First-principles data

Ba3PuRe2N8 (space group P-3m1); r2SCAN; magnetic moment: 0.00 μB/atom
Fe<sub>4</sub>Ir<sub>5</sub>Zn (space group P4/mmm, no. 123); r2SCAN; magnetic moment: 0.00 μB/atom
Co<sub>3</sub>Sb<sub>4</sub>U<sub>3</sub> (space group I-43d, no. 220); r2SCAN; magnetic moment: 0.30 μB/atom
Cl<sub>4</sub>I<sub>2</sub>PuRb<sub>2</sub> (space group C2/m, no. 12); r2SCAN+rVV10; magnetic moment: 0.00 μB/atom
Sc2ZrNi9 (space group P63/mmc); r2SCAN; magnetic moment: 0.08 μB/atom
BaMoP<sub>2</sub>Ru (space group I-4m2, no. 119); r2SCAN; magnetic moment: 0.00 μB/atom
Co<sub>4</sub>Ge<sub>2</sub>Hf (space group P4<sub>2</sub>/mnm, no. 136); r2SCAN; magnetic moment: 0.90 μB/atom
Tl3Pu2HfSe6 (space group C2/m); r2SCAN+rVV10; magnetic moment: 0.92 μB/atom